First-principles data

When the reaction Ru(dmpd)* + H2 → RuH* + Hdmpd on amorphous WO3 with 4.1 OH per nm² (a model of tungsten's native oxide), carrying the product of O-H* + Ru(dmpd)2 → O-Ru(dmpd)* + Hdmpd (surface cell area 1.46 nm²) is calculated with rev-vdW-DF2//r²SCAN+rVV10 (remark: not checked against measurements; one patch of a glass that a learned potential made; the precursor's own reaction is doubtful), the ΔE‡ (from the adsorbed state) is 0.33 eV, the transition-state energy referenced to the reactants at infinite separation is -0.12 eV and the reaction energy to the adsorbed products, relative to the separated reactants is -0.29 eV.
We ran transition-state theory on r²SCAN+rVV10 on the reaction MoO2Cl2 → MoO2Cl2* (between the inhibitors) at a full inhibitor layer of butanal (bound by butanal → C4H7O* + ½ H2; 6.1 per nm²), less one molecule per cell, on Co(0001) (clean surface) (surface cell area 1.47 nm², p = 10 Pa) (remark: not checked against measurements; from a constrained structure, not a true saddle; the inhibitors move aside, over an unknown barrier; the reference layer relaxed to a lower form; the top may be a constrained point on the way into the layer; with estimated vibrations) and found that its k_B T² d ln k/dT for the reaction from the adsorbed state at 400 °C is 0.58 eV, its log10 of the prefactor of the reaction from the adsorbed state in s⁻¹ at 400 °C is 12.2, its common logarithm of the forward reaction rate coefficient (per second, from the adsorbed state) at 400 °C is 7.9, its log k_b (base 10, backward reaction, s⁻¹) at 400 °C is -2.5 and its log10(forward TOF / s⁻¹) at 400 °C, without the back reaction is -2.2.
We ran rev-vdW-DF2//r²SCAN+rVV10 on the reaction C2H5O* → C2H5* + O* at a full inhibitor layer of ethanol (bound by EtOH → C2H5O* + ½ H2; 6.7 per nm²) on pristine (100) surface of TiN (surface cell area 1.78 nm²) (remark: r2SCAN+rVV10 missed its lab check on layers' densities and losses; the products may lie far above their lowest places) and found that its reaction energy to the adsorbed products is 0.97 eV.
We ran transition-state theory on HSE06-D3(BJ)//r²SCAN+rVV10 on the reaction Mo(CO)2(NO)* + H2 → MoH(CO)2(NO)* + H* (with that H on an atom that held the fragment) on Cu2O(100) with 5.6 bridging OH per nm² (a model of copper's native oxide), carrying the product of O-H* + Mo(MeCp)(CO)2(NO) → O-Mo(CO)2(NO)* + MeCpH (surface cell area 1.43 nm², p = 10 Pa) (remark: not checked against measurements) and found that its k_B T² d ln k/dT for the reaction from the adsorbed state at 250 °C is 0.87 eV, its common logarithm of the forward reaction rate coefficient (per second, from the adsorbed state) at 250 °C is 4.3, its log k_b (base 10, backward reaction, s⁻¹) at 250 °C is 3.7 and its log10(forward TOF / s⁻¹) at 250 °C, without the back reaction is -4.9.